We ran DFT (LDA) on the (100) surface of theta-Al2O3 (5.8 Å thin film) and found that its ionization potential (IP) is 7.41 eV.